Calculated properties

monoclinic MnCu₃Fe₂Ge₆ [C2/m] was studied in DFT-r2SCAN, where its mean bond length at the Mn site for 10-fold coordination equals 2.519 Å and its mean bond length at the Cu site for 10-fold coordination equals 2.540 Å.